| compound | symmetry | system | functional | result |
|---|---|---|---|---|
| Ga5P2As3 | Cm | neutral As-on-P antisite, 30-atom cell | revTPSS | calculated HOMO-LUMO gap 1.081 eV |
| Sb2GaAl2As5 | #8 | - | PET-MAD-S 1.6 (machine-learned potential) | E_f -0.2 eV atom⁻¹ |